Calculated properties

crystal & symmetry & method & result \\
\hline
cesium mercury manganese chloride (Cs3Hg2MnCl9) & R-3m, no. 166 & r²SCAN+U+rVV10 shifted to the HSE06 gap & ordinary refractive index at 589 nm 1.94; index of refraction along c at a wavelength of 589 nm 1.92 \\
potassium thallium vanadium selenide (KTl2VSe4) & I-42m, no. 121 & r²SCAN+rVV10 & average net Bader charge per K atom 0.82 e; average net Bader charge per Tl atom 0.54 e; average net Bader charge per V atom 1.43 e; average net Bader charge per Se atom -0.83 e \\
yttrium tin sulfide (YSn3S6) & P21/m, no. 11 & r2SCAN & ρλ along the worst axis 250 ×10⁻¹⁶ Ω m² \\
intermetallic LaNiCuZn & R3m, no. 160 & r2SCAN & optical reflectivity R at 450 nm 54 %; optical reflectivity R at 550 nm 58 %; optical reflectivity R at 633 nm 61 %; optical reflectivity R at 650 nm 62 % \\